Calculated properties

| Crystal | Symmetry | System | Theory | Computed band gap E_g [eV] | experiment |
|---|---|---|---|---|---|
| cubic diamond (C) | - | - | PW91 | 4.17 | band gap 5.47 eV (diamond, 300 K) |
| ordered InSe0.125S0.125Te0.75 | Cmm2, orthorhombic | - | PBEsol0 | 1.06 | - |
| Ga2Al4As3Sb3 | Cm, monoclinic | +1.5% (100) biaxial strain, out-of-plane dimension fixed | GGA-PBEsol | 0.26 | - |
| Y2ScIn3N6 | C2 | +1.6% uniaxial strain along [001] | HSEsol | 2.21 | - |